transition-state theory on HSE06-D3(BJ)//r2SCAN+rVV10 (no better than guessing on published processes) run on natively oxidized Cu (modeled by Cu₂O(100), 5.6 μ-OH/nm²) vs amorphous SiO₂ (4.1 OH/nm²), initial uptake of bis(cyclopentadienyl)dimethylhafnium with no inhibitor, precursor at 10 Pa (remark: r2SCAN+rVV10 missed its lab check on sticking probabilities; first steps on ideal surfaces, not a film's selectivity; one patch of a glass that a learned potential made; the slab has a lower form; this approach missed its lab check on selectivity) finished: log10 of the uptake rate on oxidised Cu over that on SiO2 (150 °C) = -0.1, log10 of the uptake rate on oxidised Cu over that on SiO2 (250 °C) = -0.8, log10 of the uptake rate on oxidised Cu over that on SiO2 (350 °C) = -1.6